Computed values

Crystal	Case	Functional	Remark	Result
Cl interstitial in amorphous Ga2O3	charge -1, as a chloride ion, with Cl bonded to Ga at 2.35 Å, Ga at 2.55 Å	DFT-r2SCAN	a learned potential made the glass	highest local vibrational mode frequency of the defect (harmonic, frozen host) 309 cm^-1; net atomic charge of that Cl from Bader analysis -0.67 e
AsH3/RuAl(110) adsorption system with a bare substrate	coverage 1.00 per nm², intact	vdW-DF2	the same calculation in r2SCAN+rVV10 missed its lab check; at best metastable, as a reacted form is lower in r2SCAN+rVV10	adsorption energy (negative if bound) -0.83 eV